crystal, case, theory, remark, transition level above valence band of amorphous InGa3Zn2O8 (+5/+3) [eV], transition level above valence band of amorphous InGa3Zn2O8 (+3/+1) [eV]
N_O point defect close to the interface of amorphous Al₂O₃ on amorphous InGa₃Zn₂O₈, "z = 5.2 Å into a-Al₂O₃ (z = 0 at interface 1), bonding neighbors: 4 Al", HISS, one site in one model; includes a wider rearrangement of the stack; not converged with the cell's size; the same calculation in HSE06 missed its lab check, 2.01, 2.42